Calculations on a substitutional C impurity at the N site ($\mathrm{C_{N}}$) in β-Si$_{3}$N$_{4}$ (P6$_{3}$/m, #176) (charge 0, spin 1/2, on the N site with 3 Si at a mean 1.73 Å, about C3h symmetry, nucleus: N with 3 Si at 1.73 Å, 5.79 Å from the atom with the most spin, mean of 2 alike) with r2SCAN on HSE06 geometries (remark: in a test radical the isotropic part was over 25% off the all-electron value) yield an isotropic hyperfine parameter A$_{iso}$ of ¹⁴N of 0.44 MHz and a dipolar hyperfine coupling T of ¹⁴N (A∥ = A$_{iso}$ + 2T) of 0.24 MHz.